Computed values

compound; space group; system; theory; remark; result
zinc-blende SiGe; F-43m; Ni on Si's site, an ordered alloy, in its lowest form at each charge; HSE06; "the same atoms are lower as another defect; the spin is unsure; not checked against measurements"; "hydrostatic strain-induced shift in formation energy for charge state q = 0 at ΔV/V = -1.5% -32 meV; hydrostatic strain-induced shift in formation energy for charge state q = 0 at ΔV/V = +1.5% 28 meV; strain-induced change in formation energy of the defect in charge state 0, most favourable orientation, (001) biaxial strain of -2% -176 meV; strain-induced change in formation energy of the defect in charge state 0, most favourable orientation, (001) biaxial strain of +2% -104 meV; E_form(ε = +1%) − E_form(ε = 0), uniaxial σ ∥ [110], q = 0, lowest-energy orientation -24 meV"
zinc-blende ZnSe; F-43m; In on Zn's site next to a vacancy of Se, in its lowest form at each charge; HSE06; "the pair may not be bound; not checked against measurements"; "shift of the defect formation energy on -1.5% hydrostatic volume change, q = +3, Fermi level pinned at the valence band maximum 240 meV; shift of the defect formation energy on +1.5% hydrostatic volume change, q = +3, Fermi level pinned at the valence band maximum -239 meV; ΔE_f at -2% biaxial strain in the (001) plane, lowest-energy defect orientation, q = +3, E_F = E_VBM 421 meV; ΔE_f at +2% biaxial strain in the (001) plane, lowest-energy defect orientation, q = +3, E_F = E_VBM -3 meV; formation enthalpy change of the defect in charge state +3 with uniaxial loading along [110] to -1% strain, preferred orientation, Fermi energy at the valence-band edge 198 meV; formation enthalpy change of the defect in charge state +3 with uniaxial loading along [110] to +1% strain, preferred orientation, Fermi energy at the valence-band edge 4 meV"
zinc-blende GaP; F-43m; Zr on Ga's site, in its lowest form at each charge; HSE06; not checked against measurements; "shift of the defect formation energy on -1.5% hydrostatic volume change, q = -1, Fermi level pinned at the valence band maximum 103 meV; shift of the defect formation energy on +1.5% hydrostatic volume change, q = -1, Fermi level pinned at the valence band maximum -101 meV; ΔE_f at -2% biaxial strain in the (001) plane, lowest-energy defect orientation, q = -1, E_F = E_VBM 57 meV; ΔE_f at +2% biaxial strain in the (001) plane, lowest-energy defect orientation, q = -1, E_F = E_VBM -306 meV; formation enthalpy change of the defect in charge state -1 with uniaxial loading along [110] to -1% strain, preferred orientation, Fermi energy at the valence-band edge -25 meV; formation enthalpy change of the defect in charge state -1 with uniaxial loading along [110] to +1% strain, preferred orientation, Fermi energy at the valence-band edge -75 meV"
BN; F4̄3m, #216; substitutional C impurity at the B site neighboring a substitutional C impurity at the N site, global-minimum configuration found for each charge state; HSE06; not checked against measurements; "shift of the defect formation energy on -1.5% hydrostatic volume change, q = +1, Fermi level pinned at the valence band maximum 24 meV; shift of the defect formation energy on +1.5% hydrostatic volume change, q = +1, Fermi level pinned at the valence band maximum -25 meV; ΔE_f at -2% biaxial strain in the (001) plane, lowest-energy defect orientation, q = +1, E_F = E_VBM 57 meV; ΔE_f at +2% biaxial strain in the (001) plane, lowest-energy defect orientation, q = +1, E_F = E_VBM 58 meV; formation enthalpy change of the defect in charge state +1 with uniaxial loading along [110] to -1% strain, preferred orientation, Fermi energy at the valence-band edge 27 meV; formation enthalpy change of the defect in charge state +1 with uniaxial loading along [110] to +1% strain, preferred orientation, Fermi energy at the valence-band edge 17 meV"
sapphire (Al₂O₃); -; substitutional Y impurity at the Al site neighboring a substitutional Zn impurity at the Al site, global-minimum configuration found for each charge state; HSE06; "the supercell may bias an open shell's anisotropy; not checked against measurements"; "hydrostatic strain-induced shift in formation energy for charge state q = 0 at ΔV/V = -1.5% 433 meV; hydrostatic strain-induced shift in formation energy for charge state q = 0 at ΔV/V = +1.5% -428 meV; E_form(ε_biax = -2%) − E_form(ε_biax = 0), (001) plane, q = 0 1099 meV; E_form(ε_biax = +2%) − E_form(ε_biax = 0), (001) plane, q = 0 -1096 meV; E_form(ε = -1%) − E_form(ε = 0), uniaxial σ ∥ [100], q = 0, lowest-energy orientation 161 meV; E_form(ε = +1%) − E_form(ε = 0), uniaxial σ ∥ [100], q = 0, lowest-energy orientation -231 meV"
beta-Si3N4; P63/m; Ge on Si's site next to O on N's site, in its lowest form at each charge; HSE06; not checked against measurements; "shift of the defect formation energy on -1.5% hydrostatic volume change, q = -1, Fermi level pinned at the valence band maximum 93 meV; shift of the defect formation energy on +1.5% hydrostatic volume change, q = -1, Fermi level pinned at the valence band maximum -108 meV; change in defect formation energy at -2% biaxial strain in the (001) plane for charge state -1, with the Fermi level at the VBM 288 meV; change in defect formation energy at +2% biaxial strain in the (001) plane for charge state -1, with the Fermi level at the VBM -420 meV; formation enthalpy change of the defect in charge state -1 with uniaxial loading along [100] to -1% strain, preferred orientation, Fermi energy at the valence-band edge -48 meV; formation enthalpy change of the defect in charge state -1 with uniaxial loading along [100] to +1% strain, preferred orientation, Fermi energy at the valence-band edge -126 meV"
m-ZrO₂; -; substitutional Ca impurity at the Zr site neighboring an O monovacancy, global-minimum configuration found for each charge state; HSE06; "the supercell may bias an open shell's anisotropy; not checked against measurements"; "shift of the defect formation energy on -1.5% hydrostatic volume change, q = -1, Fermi level pinned at the valence band maximum 105 meV; shift of the defect formation energy on +1.5% hydrostatic volume change, q = -1, Fermi level pinned at the valence band maximum -88 meV; change in defect formation energy at -2% biaxial strain in the (001) plane for charge state -1, with the Fermi level at the VBM 202 meV; change in defect formation energy at +2% biaxial strain in the (001) plane for charge state -1, with the Fermi level at the VBM -200 meV; ΔE_f (q = -1, E_F = E_VBM) at -1% strain under uniaxial stress along [100] 71 meV; ΔE_f (q = -1, E_F = E_VBM) at +1% strain under uniaxial stress along [100] -72 meV"
β-Ga₂O₃; C2/m, #12; substitutional Be impurity at the Ga site neighboring a substitutional Cl impurity at the O site, global-minimum configuration found for each charge state; HSE06; "the spin is unsure; not checked against measurements"; "shift of the defect formation energy on -1.5% hydrostatic volume change, q = +2, Fermi level pinned at the valence band maximum 54 meV; shift of the defect formation energy on +1.5% hydrostatic volume change, q = +2, Fermi level pinned at the valence band maximum -59 meV; change in defect formation energy at -2% biaxial strain in the (001) plane for charge state +2, with the Fermi level at the VBM -181 meV; change in defect formation energy at +2% biaxial strain in the (001) plane for charge state +2, with the Fermi level at the VBM 345 meV; ΔE_f (q = +2, E_F = E_VBM) at -1% strain under uniaxial stress along [100] -87 meV; ΔE_f (q = +2, E_F = E_VBM) at +1% strain under uniaxial stress along [100] 88 meV"
monoclinic HfO₂; -; substitutional F impurity at the O site neighboring a substitutional Sc impurity at the Hf site, global-minimum configuration found for each charge state; HSE06; "the supercell may bias an open shell's anisotropy; not checked against measurements"; "shift of the defect formation energy on -1.5% hydrostatic volume change, q = -1, Fermi level pinned at the valence band maximum 58 meV; shift of the defect formation energy on +1.5% hydrostatic volume change, q = -1, Fermi level pinned at the valence band maximum -36 meV; change in defect formation energy at -2% biaxial strain in the (001) plane for charge state -1, with the Fermi level at the VBM 97 meV; change in defect formation energy at +2% biaxial strain in the (001) plane for charge state -1, with the Fermi level at the VBM -101 meV; ΔE_f (q = -1, E_F = E_VBM) at -1% strain under uniaxial stress along [100] 72 meV; ΔE_f (q = -1, E_F = E_VBM) at +1% strain under uniaxial stress along [100] -70 meV"
ordered Hf₀.₅Zr₀.₅O₂; Pc, #7; substitutional C impurity at the O site neighboring a substitutional Ga impurity at the Hf site, ordered alloy, lowest-energy configuration for each charge state; HSE06; not checked against measurements; "shift of the defect formation energy on -1.5% hydrostatic volume change, q = -3, Fermi level pinned at the valence band maximum 206 meV; shift of the defect formation energy on +1.5% hydrostatic volume change, q = -3, Fermi level pinned at the valence band maximum -193 meV; change in defect formation energy at -2% biaxial strain in the (001) plane for charge state -3, with the Fermi level at the VBM 219 meV; change in defect formation energy at +2% biaxial strain in the (001) plane for charge state -3, with the Fermi level at the VBM -285 meV; ΔE_f (q = -3, E_F = E_VBM) at -1% strain under uniaxial stress along [100] -35 meV; ΔE_f (q = -3, E_F = E_VBM) at +1% strain under uniaxial stress along [100] 28 meV"
rutile GeO₂; P4₂/mnm, #136; substitutional Al impurity at the Ge site neighboring an O monovacancy, global-minimum configuration found for each charge state; HSE06; not checked against measurements; "shift of the defect formation energy on -1.5% hydrostatic volume change, q = +1, Fermi level pinned at the valence band maximum 25 meV; shift of the defect formation energy on +1.5% hydrostatic volume change, q = +1, Fermi level pinned at the valence band maximum -39 meV; change in defect formation energy at -2% biaxial strain in the (001) plane for charge state +1, with the Fermi level at the VBM -19 meV; change in defect formation energy at +2% biaxial strain in the (001) plane for charge state +1, with the Fermi level at the VBM -102 meV; ΔE_f (q = +1, E_F = E_VBM) at -1% strain under uniaxial stress along [100] -4 meV; ΔE_f (q = +1, E_F = E_VBM) at +1% strain under uniaxial stress along [100] -14 meV"
ZB GaAs; -; substitutional Cu impurity at the Ga site neighboring a substitutional Se impurity at the As site, global-minimum configuration found for each charge state; HSE06; -; "shift of the defect formation energy on -1.5% hydrostatic volume change, q = -1, Fermi level pinned at the valence band maximum -21 meV; shift of the defect formation energy on +1.5% hydrostatic volume change, q = -1, Fermi level pinned at the valence band maximum 18 meV; ΔE_f at -2% biaxial strain in the (001) plane, lowest-energy defect orientation, q = -1, E_F = E_VBM -126 meV; ΔE_f at +2% biaxial strain in the (001) plane, lowest-energy defect orientation, q = -1, E_F = E_VBM -121 meV; formation enthalpy change of the defect in charge state -1 with uniaxial loading along [110] to -1% strain, preferred orientation, Fermi energy at the valence-band edge -70 meV; formation enthalpy change of the defect in charge state -1 with uniaxial loading along [110] to +1% strain, preferred orientation, Fermi energy at the valence-band edge -30 meV"
cassiterite (SnO₂); -; substitutional Cd impurity at the Sn site, global-minimum configuration found for each charge state; HSE06; "the supercell may bias an open shell's anisotropy; not checked against measurements"; "hydrostatic strain-induced shift in formation energy for charge state q = 0 at ΔV/V = -1.5% 75 meV; hydrostatic strain-induced shift in formation energy for charge state q = 0 at ΔV/V = +1.5% -78 meV; E_form(ε_biax = -2%) − E_form(ε_biax = 0), (001) plane, q = 0 72 meV; E_form(ε_biax = +2%) − E_form(ε_biax = 0), (001) plane, q = 0 -83 meV; formation energy relative to the unstrained crystal at -1% strain under [100] uniaxial stress, defect charge 0 6 meV; formation energy relative to the unstrained crystal at +1% strain under [100] uniaxial stress, defect charge 0 -10 meV"
ZnTe; F4̄3m, #216; Te monovacancy neighboring a Te monovacancy, global-minimum configuration found for each charge state; HSE06; "the pair may not be bound; not checked against measurements"; "shift of the defect formation energy on -1.5% hydrostatic volume change, q = +4, Fermi level pinned at the valence band maximum 320 meV; shift of the defect formation energy on +1.5% hydrostatic volume change, q = +4, Fermi level pinned at the valence band maximum -325 meV; ΔE_f at -2% biaxial strain in the (001) plane, lowest-energy defect orientation, q = +4, E_F = E_VBM 579 meV; ΔE_f at +2% biaxial strain in the (001) plane, lowest-energy defect orientation, q = +4, E_F = E_VBM -64 meV; formation enthalpy change of the defect in charge state +4 with uniaxial loading along [110] to -1% strain, preferred orientation, Fermi energy at the valence-band edge 277 meV; formation enthalpy change of the defect in charge state +4 with uniaxial loading along [110] to +1% strain, preferred orientation, Fermi energy at the valence-band edge -9 meV"
wurtzite AlN; -; substitutional O impurity at the N site neighboring a substitutional Sc impurity at the Al site, global-minimum configuration found for each charge state; HSE06; not checked against measurements; "hydrostatic strain-induced shift in formation energy for charge state q = 0 at ΔV/V = -1.5% 151 meV; hydrostatic strain-induced shift in formation energy for charge state q = 0 at ΔV/V = +1.5% -149 meV; E_form(ε_biax = -2%) − E_form(ε_biax = 0), (001) plane, q = 0 313 meV; E_form(ε_biax = +2%) − E_form(ε_biax = 0), (001) plane, q = 0 -370 meV; E_form(ε = -1%) − E_form(ε = 0), uniaxial σ ∥ [100], q = 0, lowest-energy orientation 50 meV; E_form(ε = +1%) − E_form(ε = 0), uniaxial σ ∥ [100], q = 0, lowest-energy orientation -72 meV"
C; Fd3̄m, #227; substitutional Mo, global-minimum configuration found for each charge state; HSE06; -; "hydrostatic strain-induced shift in formation energy for charge state q = 0 at ΔV/V = -1.5% 627 meV; hydrostatic strain-induced shift in formation energy for charge state q = 0 at ΔV/V = +1.5% -612 meV; strain-induced change in formation energy of the defect in charge state 0, most favourable orientation, (001) biaxial strain of -2% 1464 meV; strain-induced change in formation energy of the defect in charge state 0, most favourable orientation, (001) biaxial strain of +2% -1439 meV; E_form(ε = -1%) − E_form(ε = 0), uniaxial σ ∥ [110], q = 0, lowest-energy orientation 355 meV; E_form(ε = +1%) − E_form(ε = 0), uniaxial σ ∥ [110], q = 0, lowest-energy orientation -362 meV"